{"formula": "Pd2Cu2As", "sg": "C2/c", "xc": "DFT-r2SCAN", "main component Vzz of the EFG tensor at Cu [×10²¹ V/m²]": 1.91, "EFG asymmetry (Cu)": 0.72, "magnitude of the Cu quadrupole coupling constant [MHz]": 10.2, "highest Cu NQR frequency [MHz]": 5.51, "main component Vzz of the EFG tensor at As [×10²¹ V/m²]": 5.66, "EFG asymmetry (As)": 0.49}
{"formula": "CuPt₂Si₄", "sg": "R-3m", "xc": "DFT-r2SCAN", "main component Vzz of the EFG tensor at Cu [×10²¹ V/m²]": -5.50, "EFG asymmetry (Cu)": 0.00, "magnitude of the Cu quadrupole coupling constant [MHz]": 29.2, "highest Cu NQR frequency [MHz]": 14.6}
{"formula": "ZnRh₂Sc₂", "sg": "C2/c", "xc": "DFT-r2SCAN", "main component Vzz of the EFG tensor at Zn [×10²¹ V/m²]": -7.83, "EFG asymmetry (Zn)": 0.07, "magnitude of the Zn quadrupole coupling constant [MHz]": 23.1, "highest Zn NQR frequency [MHz]": 6.93}
{"formula": "Zr₂At₃Br₃", "sg": "P-62m", "xc": "r²SCAN+rVV10", "main component Vzz of the EFG tensor at Zr [×10²¹ V/m²]": -11.8, "EFG asymmetry (Zr)": 0.00, "magnitude of the Zr quadrupole coupling constant [MHz]": 50.3, "highest Zr NQR frequency [MHz]": 15.1, "main component Vzz of the EFG tensor at At [×10²¹ V/m²]": 39.7, "EFG asymmetry (At)": 0.94}